{"compound": "(110) PdSn₂ surface", "space_group": "Cmce", "method": "r2SCAN", "surface energy σ [J/m2]": 0.6}